| crystal | space group | system | functional | remark | substitution energy [eV] |
|---|---|---|---|---|---|
| Cu2HgGeSe2Te2 | C2 | In substituting for Hg, 1 in 4 | LDA | doubtful: it includes the strain energy of another functional's geometry | -0.1 |
| Pd1 Pt1 Si1 | #6 | substitutional Co on the Pt site (site 1 of 3), 1 in 12 | PBEsol | - | 0.6 |
| L12 TaCo3 | - | substitutional Cu on the Ta site, 1 in 8 | PBEsol | - | 2.8 |
| Ag1 O2 Sr1 | #123 | substitutional Mn on the Ag site, 1 in 8 | HSE06 | doubtful: the cells may differ in a second way, such as a distortion that only some of them made, so their differences needn't come from the stated change | -4.6 |
| BaCo2P4 | I4/mmm | Fe substituting for Co, 1 in 8 | r2SCAN | - | 0.4 |
| Co2 Hf1 Si2 | #139 | substitutional Y on the Hf site, 1 in 5 | r2SCAN | - | -0.2 |
| monoclinic H2CdO2 | - | substitutional Ag on the Cd site, 1 in 6 | LDA | doubtful: it includes the strain energy of another functional's geometry | 2.5 |
| MgPt7 | Fm-3m | Pd substituting for Pt (next to 12 Pt), 1 in 28 | r2SCAN | - | 0.0 |
| ordered W0.25Mo0.75SeTe | #25 | substitutional Fe on the Mo site (site 3 of 3), 1 in 6 | PET-OMat-S (machine-learned potential) | doubtful: it includes the strain energy of another functional's geometry | 1.5 |
| A15 Ti3Ir | #223 | substitutional Mo on the Ir site, 1 in 8 | PBEsol | - | 2.6 |
| Mn2Ga5 | P4/mbm | Cr substituting for Mn, 1 in 12 | PBEsol | - | 0.3 |
| Cu4 Zn3 | #139 | substitutional Ga on the Zn site (next to 6 Cu and 8 Zn), 1 in 15 | HSE06 | doubtful: it includes the strain energy of another functional's geometry | 0.0 |
| 2H-NbSe2 | P63/mmc | Al substituting for Nb, 1 in 8 | r2SCAN | doubtful: it includes the strain energy of another functional's geometry | 2.2 |
| Ag4 Au5 In6 | #8 | substitutional Pb on the Ag site (site 3 of 4), 1 in 12 | HSE06 | - | -0.4 |
| rock-salt PbTe | Fm-3m | Ta substituting for Pb, 1 in 16 | PBEsol | doubtful | 2.8 |
| rhombohedral LaCuO3 | - | substitutional Sb on the Cu site, 1 in 8 | LDA | doubtful: it includes the strain energy of another functional's geometry | -2.9 |